Simulation summary

Calculations on the V_N–O complex in TaTiN<sub>2</sub> [I4<sub>1</sub>/amd, No. 141] (O next to 3 Ta and 3 Ti and 2 N) with PBEsol on rescaled r2SCAN geometries (remark: not checked against measurements; the real crystal is probably full of vacancies, unlike this ideal one) yield an interstitial O–vacancy binding energy without zero-point correction (positive = attractive) of 5.14 eV and a zero-point-corrected vacancy binding energy E<sub>bind</sub> of interstitial O (ZPE from r2SCAN, positive when binding is favorable) of 5.21 eV.